Crystal & Symmetry & Case & Functional & Mean of the two principal surface stresses (tension positive) [N/m] \\
\hline
U₄Al₇Si₅(101) surface & I4/mmm, no. 139 & terminated by a half layer of Al₂Si₂, with U₂Al beneath & r²SCAN & 0.2 \\
Ca₅Pd₂Au(110) surface & I4/mcm, no. 140 & terminated by a half layer of Ca₄Pd₂, with Pd beneath & r²SCAN & 0.5 \\
Zr₂Te(100) surface & Pnma, no. 62 & Te-terminated, with Zr and Zr beneath & r²SCAN & 0.4 \\
Li₉Al₄Sn₅(101̄0) surface & P3̄m1, no. 164 & Li₃AlSn₂-terminated, with Li₃Al₂Sn beneath & r²SCAN & 0.9 \\
Ba2TiO4 & P21/c & (001) surface, ending in Ba over O & r²SCAN & 0.4 \\
BeSnAsP(010) surface & I2₁2₁2₁, no. 24 & As-terminated, with a half layer of P and Be₂Sn₂ beneath & r²SCAN & 1.4 \\
Y₅SbTe₅(001) surface & C2/m, no. 12 & terminated by a half layer of Te, with YTe beneath & r²SCAN+rVV10 & 0.4 \\
ZnC4N2S4O8F12 & P21/c & (001) surface, ending in F (out of NOF) over F, CF, NO (out of NOF), S, OF, S, O, C, O, ZnF4, O, C, O, S, OF, S and NOF & r²SCAN+rVV10 & 0.0 \\
BaSr₂Ga₄(013) surface & Immm, no. 71 & Sr-terminated, with Ga beneath & r²SCAN & 0.5 \\
IrSn₄(0001) surface & P3₁21, no. 152 & terminated by a half layer of Sn, with Sn beneath & r²SCAN & 0.9 \\
HoPdAs & Pnma & (210) surface, ending in As over Ho & r²SCAN & 1.1 \\
CaNi₂P₂(101) surface & I4/mmm, no. 139 & terminated by a half layer of Ca, with Ni beneath & r²SCAN & 0.9 \\